When a (110)-oriented zinc-blende ZnO surface (slab thickness = 9.8 Å) is calculated with PBE0@PBE, the electron affinity is 4.5 eV. As measured, ZnO (P63mc) has an electron affinity of 4.2 eV. We ran PBEsol on AgHf2N3(11-20) surface (space group R-3m) (4.9 Å thick film) and found that its electron affinity is 3.8 eV. We ran PBE on a (11-20)-oriented alpha-GeTe surface (space group R3m) (slab thickness = 12.7 Å) and found that its electron affinity is 4.1 eV. Experiment gives GeTe (R3m) an electron affinity of 4.2 eV (2e+20 carriers per cm³, from Al-Al2O3-GeTe junction, tunnelling). We ran HSEsol on a (001)-oriented NaCl-type SrS surface (slab thickness = 17.7 Å) and found that its electron affinity is 2.0 eV.